First-principles data

[r²SCAN] (11-20) rhombohedral AgAsSe2 surface in #166, AgAsSe2-terminated, with AgAsSe2 beneath, from the bulk band edges: EA = 4.6 eV